Simulation summary

With r2SCAN, we obtain for Ag at the bcc Mo Σ3(110) twist grain boundary (areal solute density 1/0.84 nm⁻²) (remark: not checked against measurements) a free-surface segregation energy, ΔE_seg^FS, relative to substitutional solute in bulk Mo, for the lowest-energy site on either fracture surface (negative = segregation favored) of -1.90 eV.